DFT results

crystal  case  theory  remark  reaction threshold energy from thermochemistry at 0 K [eV]
electron-impact cracking of ZnCl(OAc) gas to ZnCl⁺ + OAc + 2e⁻  -  B2GP-PLYP-D3(BJ)//ωB97X-D3(BJ)  not checked against measurements  13.24
gas-phase DI channel e⁻ + InCl₂I → 2e⁻ + InClI⁺ + Cl  -  PBE0-D3(BJ)//ωB97X-D3(BJ)  not checked against measurements  11.30
gas-phase ion-pair formation e⁻ + FeCp → Fe⁺ + Cp⁻ + e⁻  -  r2SCAN-D4//ωB97X-D3(BJ)  not checked against measurements; a ground state's spin is unsure  8.95
gas-phase dissociative ionization e⁻ + NiPr → iPr⁺ + N + 2 e⁻  parent molecule: isopropylnitrene  ωB97M-V//ωB97X-D3(BJ)  not checked against measurements  10.38
gas-phase dissociative attachment (e + WOCl₄(AsH₃) → AsH₃ + WOCl₄⁻)  -  B2GP-PLYP-D3(BJ)//ωB97X-D3(BJ)  not checked against measurements  -2.99
gas-phase dissociative electron attachment e⁻ + InMe3 → InMe2⁻ + CH3  -  CCSD(T)//ωB97X-D3(BJ)  not checked against measurements  1.39
gas-phase dissociative ionization e⁻ + MoOCl(OiPr) → MoCl(OiPr) + O⁺ + 2 e⁻  -  B2GP-PLYP-D3(BJ)//ωB97X-D3(BJ)  not checked against measurements  20.61
the gas-phase dissociative ionization e⁻ + HNSi → SiN⁺ + H + 2 e⁻  parent molecule: iminosilylene  r2SCAN-D4//ωB97X-D3(BJ)  not checked against measurements  15.43
gas-phase dissociative electron attachment e⁻ + InMe(OEt) → InMe + OEt⁻  -  r2SCAN-D4//ωB97X-D3(BJ)  not checked against measurements  0.38
the gas-phase dissociative ionization e⁻ + Al(SiMe3)Cl → AlCl + SiMe3⁺ + 2 e⁻  -  B2GP-PLYP-D3(BJ)//ωB97X-D3(BJ)  not checked against measurements  7.26
the gas-phase dissociative ionization e⁻ + TaF3Cl2 → TaF2Cl2 + F⁺ + 2 e⁻  -  r2SCAN-D4//ωB97X-D3(BJ)  not checked against measurements  23.37
the gas-phase ion-pair formation e⁻ + AsClBr2 → AsClBr⁺ + Br⁻ + e⁻  -  PBE0-D3(BJ)//ωB97X-D3(BJ)  not checked against measurements  7.86
gas-phase dissociative ionization e⁻ + BMe2(OEt) → BMe(OEt)⁺ + CH3 + 2 e⁻  -  CCSD(T)//ωB97X-D3(BJ)  not checked against measurements  9.93
electron-impact ion-pair formation from gas-phase MoI₄ giving MoI₃⁺ and I⁻  -  ωB97M-V//ωB97X-D3(BJ)  not checked against measurements  7.58
the gas-phase ion-pair formation e⁻ + Mo(NtBu)2(NMe2) → Mo(NtBu)(NMe2)⁻ + NtBu⁺ (rearranged) + e⁻  -  PBE0-D3(BJ)//ωB97X-D3(BJ)  not checked against measurements  9.98
the gas-phase dissociative electron attachment e⁻ + AlBrI → AlBr⁻ + I  -  PBE0-D3(BJ)//ωB97X-D3(BJ)  not checked against measurements  1.38
gas-phase dissociative ionization e⁻ + ZrF(NMe2) → ZrF⁺ + NMe2 + 2 e⁻  -  r2SCAN-D4//ωB97X-D3(BJ)  not checked against measurements; a ground state's spin is unsure  10.49
the gas-phase dissociative electron attachment e⁻ + IrOBr2 → IrBr2⁻ + O  -  CCSD(T)//ωB97X-D3(BJ)  not checked against measurements; some of this molecule's thresholds have a large triples correction; includes a large, rough spin-orbit shift  1.19
the gas-phase dissociative ionization e⁻ + MoO2S → MoOS + O⁺ + 2 e⁻  -  ωB97M-V//ωB97X-D3(BJ)  not checked against measurements  19.40
gas-phase dissociative electron attachment e⁻ + Hthd → (CH3)3CC(OH)CHCO + tBu⁻  parent molecule: 2,2,6,6-tetramethyl-3,5-heptanedione (enol)  r2SCAN-D4//ωB97X-D3(BJ)  not checked against measurements  3.46
gas-phase dissociative electron attachment e⁻ + BMe(NEtMe) → BMe + NEtMe⁻  -  PBE0-D3(BJ)//ωB97X-D3(BJ)  not checked against measurements  3.81
gas-phase electron-impact reaction e + Al(CF₃)₃ → Al(CF₃)₂⁺ + CF₃ + 2e with rearrangement of the cation  -  PBE0-D3(BJ)//ωB97X-D3(BJ)  not checked against measurements  8.41
dissociative ionization of gaseous TaCl₂(NH₂) into TaCl(NH₂) + Cl⁺ + 2 e⁻ by electron impact  -  r2SCAN-D4//ωB97X-D3(BJ)  not checked against measurements; a ground state's spin is unsure  18.07
TiO(g) + e⁻ → Ti(g) + O⁻(g)  -  B2GP-PLYP-D3(BJ)//ωB97X-D3(BJ)  not checked against measurements; a ground state's spin is unsure  5.48
gas-phase negative ion formation via e⁻ + CrI₃ → CrI₂⁻ + I  -  CCSD(T)//ωB97X-D3(BJ)  not checked against measurements; some of this molecule's thresholds have a large triples correction  -1.40
the gas-phase dissociative ionization e⁻ + SiH2(OH)2 → SiH2(OH)⁺ + OH + 2 e⁻  -  CCSD(T)//ωB97X-D3(BJ)  not checked against measurements  12.91
gas-phase negative ion formation via e⁻ + VOCl₃ → VOCl₂⁻ + Cl  -  ωB97M-V//ωB97X-D3(BJ)  not checked against measurements; unsure, as CCSD(T) disagrees  0.03
the gas-phase dissociative ionization e⁻ + Te(SiMe3) → Te + SiMe3⁺ + 2 e⁻  -  PBE0-D3(BJ)//ωB97X-D3(BJ)  not checked against measurements  9.16
gas-phase dissociative ionization e⁻ + GaCl2(OSiMe3) → GaCl2 + OSiMe3⁺ (rearranged) + 2 e⁻  -  ωB97M-V//ωB97X-D3(BJ)  not checked against measurements  10.35
electron-impact cracking of AlF(NH₂) gas to AlF⁺ + NH₂ + 2e⁻  -  r2SCAN-D4//ωB97X-D3(BJ)  not checked against measurements  11.93
gas-phase dissociative electron attachment e⁻ + MoCl5(SMe) → MoCl4(SMe) + Cl⁻  -  PBE0-D3(BJ)//ωB97X-D3(BJ)  not checked against measurements  -2.33
electron-impact cracking of NbF₅(PH₃) gas to NbF₅⁺ + PH₃ + 2e⁻  -  r2SCAN-D4//ωB97X-D3(BJ)  not checked against measurements  13.68